DFT results

With r²SCAN+U+rVV10, we obtain for Mn2Tl3Br2Cl5 (I4/mmm, no. 139) a nearest neighbours (Mn–Cl) of 2.49 Å, a nearest neighbours (Mn–Br) of 2.66 Å, a nearest neighbours (Tl–Br) of 3.27 Å and a nearest neighbours (Tl–Cl) of 3.38 Å.